DFT results

compound; space group; system; method; remark; result
tungsten difluoride dioxide; Cmcm; free holes; r²SCAN with spin–orbit coupling; -; "highest power factor over relaxation time (300 K) 15 ×10¹⁰ W/(m K² s); highest power factor over relaxation time (600 K) 29 ×10¹⁰ W/(m K² s); highest power factor over relaxation time (900 K) 42 ×10¹⁰ W/(m K² s)"
TlF; Pbcm; holes; r²SCAN with spin–orbit coupling; -; "highest power factor over relaxation time (300 K) 34 ×10¹⁰ W/(m K² s); highest power factor over relaxation time (600 K) 67 ×10¹⁰ W/(m K² s); highest power factor over relaxation time (900 K) 79 ×10¹⁰ W/(m K² s)"
Pt2TeSe3; C2/m; free holes; r²SCAN with spin–orbit coupling; The undoped crystal's own electrons and holes change the coefficient by 10 μV/K or more up to 10²⁰ per cm³ at 300 K, up to 10²⁰ at 600 K and up to 10²¹ at 900 K, and the second set's often at heavier doping and lower temperature too. Those values, of which some even have their sign reversed, hang on the gap, and on giving electrons and holes the same relaxation time. r2SCAN usually makes a gap too narrow. HSE06 gives these bands a gap of 0.30 eV; "highest power factor over relaxation time (300 K) 11 ×10¹⁰ W/(m K² s); highest power factor over relaxation time (600 K) 16 ×10¹⁰ W/(m K² s); highest power factor over relaxation time (900 K) 15 ×10¹⁰ W/(m K² s)"
Cu3NbTe3S; R3m; electron transport; HSE06 with spin–orbit coupling; -; "highest power factor over relaxation time (300 K) 14 ×10¹⁰ W/(m K² s); highest power factor over relaxation time (600 K) 28 ×10¹⁰ W/(m K² s); highest power factor over relaxation time (900 K) 35 ×10¹⁰ W/(m K² s)"
ScGa3N4; Cm; electron transport; HSE06 with spin–orbit coupling; -; "highest power factor over relaxation time (300 K) 2.0 ×10¹⁰ W/(m K² s); highest power factor over relaxation time (600 K) 5.4 ×10¹⁰ W/(m K² s); highest power factor over relaxation time (900 K) 9.8 ×10¹⁰ W/(m K² s)"
Pb2PdCl6; P21/c; holes; r²SCAN with spin–orbit coupling; -; "highest power factor over relaxation time (300 K) 7.7 ×10¹⁰ W/(m K² s); highest power factor over relaxation time (600 K) 11 ×10¹⁰ W/(m K² s); highest power factor over relaxation time (900 K) 11 ×10¹⁰ W/(m K² s)"
elpasolite Rb2NaYF6; -; electron transport; r²SCAN with spin–orbit coupling; -; "highest power factor over relaxation time (300 K) 3.0 ×10¹⁰ W/(m K² s); highest power factor over relaxation time (600 K) 8.4 ×10¹⁰ W/(m K² s); highest power factor over relaxation time (900 K) 15 ×10¹⁰ W/(m K² s)"
Sr2ZnGe2O7; P-42_1m; electron transport; r²SCAN with spin–orbit coupling; -; "highest power factor over relaxation time (300 K) 2.6 ×10¹⁰ W/(m K² s); highest power factor over relaxation time (600 K) 7.2 ×10¹⁰ W/(m K² s); highest power factor over relaxation time (900 K) 13 ×10¹⁰ W/(m K² s)"
cubic lead scandium tantalate; -; electron transport; r²SCAN with spin–orbit coupling; -; "highest power factor over relaxation time (300 K) 7.4 ×10¹⁰ W/(m K² s); highest power factor over relaxation time (600 K) 20 ×10¹⁰ W/(m K² s); highest power factor over relaxation time (900 K) 36 ×10¹⁰ W/(m K² s)"
6H-silicon carbide; P6_3mc; electron transport; r²SCAN with spin–orbit coupling; -; "highest power factor over relaxation time (300 K) 16 ×10¹⁰ W/(m K² s); highest power factor over relaxation time (600 K) 40 ×10¹⁰ W/(m K² s); highest power factor over relaxation time (900 K) 66 ×10¹⁰ W/(m K² s)"
Mg14CdZnO16; Pmmm; electron transport; r²SCAN with spin–orbit coupling; -; "highest power factor over relaxation time (300 K) 2.5 ×10¹⁰ W/(m K² s); highest power factor over relaxation time (600 K) 6.8 ×10¹⁰ W/(m K² s); highest power factor over relaxation time (900 K) 12 ×10¹⁰ W/(m K² s)"
AgCuCdSiSe4; I-4; free holes; r²SCAN with spin–orbit coupling; The undoped crystal's own electrons and holes change the coefficient by 10 μV/K or more up to 10¹⁸ per cm³ at 600 K and up to 10¹⁹ at 900 K, and the second set's often at heavier doping and lower temperature too. Those values, of which some even have their sign reversed, hang on the gap, and on giving electrons and holes the same relaxation time. r2SCAN usually makes a gap too narrow. HSE06 gives these bands a gap of 1.32 eV; highest power factor over relaxation time (with a coefficient of at least 100 microvolt per K, 300 K) 20 ×10¹⁰ W/(m K² s)
Ru4Al3B2; P4/mmm; electron transport; HSE06 with spin–orbit coupling; -; "highest power factor over relaxation time (300 K) 0.10 ×10¹⁰ W/(m K² s); highest power factor over relaxation time (600 K) 0.0054 ×10¹⁰ W/(m K² s)"
CdZnO2; Pmn21; holes; r²SCAN with spin–orbit coupling; The undoped crystal's own electrons and holes change the coefficient by 10 μV/K or more up to 10¹⁹ per cm³ at 600 K and up to 10²⁰ at 900 K, and the second set's often at heavier doping and lower temperature too. Those values, of which some even have their sign reversed, hang on the gap, and on giving electrons and holes the same relaxation time. r2SCAN usually makes a gap too narrow. HSE06 gives these bands a gap of 1.47 eV; "highest power factor over relaxation time (300 K) 17 ×10¹⁰ W/(m K² s); highest power factor over relaxation time (600 K) 44 ×10¹⁰ W/(m K² s); highest power factor over relaxation time (900 K) 66 ×10¹⁰ W/(m K² s)"
BaCaMgSb2; Cmc21; holes; r²SCAN with spin–orbit coupling; The undoped crystal's own electrons and holes change the coefficient by 10 μV/K or more up to 10¹⁸ per cm³ at 600 K and up to 10¹⁹ at 900 K, and the second set's often at heavier doping and lower temperature too. Those values hang on the gap, and on giving electrons and holes the same relaxation time. r2SCAN usually makes a gap too narrow. HSE06 gives these bands a gap of 0.64 eV; "highest power factor over relaxation time (300 K) 2.6 ×10¹⁰ W/(m K² s); highest power factor over relaxation time (600 K) 7.8 ×10¹⁰ W/(m K² s); highest power factor over relaxation time (900 K) 15 ×10¹⁰ W/(m K² s)"
RuAl2; I4/mmm; electrons; r²SCAN with spin–orbit coupling; The undoped crystal's own electrons and holes change the coefficient by 10 μV/K or more up to 10²⁰ per cm³ at 300 K, up to 10²¹ at 600 K and up to 10²¹ at 900 K, and the second set's often at heavier doping and lower temperature too. Those values, of which some even have their sign reversed, hang on the overlap, and on giving electrons and holes the same relaxation time. HSE06 gives these bands a gap of 0.45 eV; highest power factor over relaxation time (with a coefficient of at least 100 microvolt per K, 300 K) 28 ×10¹⁰ W/(m K² s)